Computed values

- Ag2CuSnTe4 (space group No. 121): LDA average DOS within approximately ±0.2 eV of the Fermi level 0.454 states/eV per atom
- Pb2SnSeTe2 (space group No. 156), neutral Se(Sn) defect, 24-atom cell, from the pure elements: r2SCAN E_f 1.87 eV
- Hf2SSe3 (space group P2/m): MS-PBEl effective mass of electrons 0.46 m₀
- ordered In0.625Ga0.375As (space group No. 146), Al(Ga) defect, 1 in 6: BEEF-vdW (remark: doubtful: it includes the strain energy of another functional's geometry) ΔE_sub -0.24 eV
- Fe4Pt (space group I4/m): r²SCAN+rVV10 average DOS within approximately ±0.4 eV of the Fermi level 0.524 states/eV per atom, spin polarisation in the vicinity of the Fermi level -51.29 %, maximum site-projected spin moment 2.972 μB
- Na2TiTeO6 (space group R3), neutral Ti vacancy, 40-atom cell: r2SCAN mean radial shift ⟨Δr⟩ of the defect's first neighbours (negative if inward) 0.184 Å, maximum host-atom displacement 0.241 Å
- NiAs-type BaO (space group No. 194), (11-20)-oriented surface, 11.2 Å film: r²SCAN+rVV10 VBM depth below vacuum 2.10 eV; vs experiment: BaO (Fm-3m): ionisation energy = 5 eV (photoemission threshold)
- ordered Mg0.5Cd0.5Te (space group No. 160): HSE06 theoretical band gap 2.08 eV